DFT results

CaCuSnO4 (I4mm) (at 6 GPa) was studied in DFT-PBE, where its density of states within about 0.2 eV of the Fermi level equals 0.107 states/eV per atom.

PbCaF4 (#166) was studied in DFT-PBE, where its bulk modulus equals 71 GPa.

Within PET-OMat-S (machine-learned potential), Sc2AsPO8 (I-4m2) (+1.5% biaxial strain in the (001) plane, other dimensions held) is found to have an energy relative to the unstrained cell of 4.185 meV/atom and a mean in-plane stress, positive in tension of 3.733 GPa.

Fe2CrF9 (#164) was studied in PBE+U, where its largest spin moment on one atom equals 4.430 μB.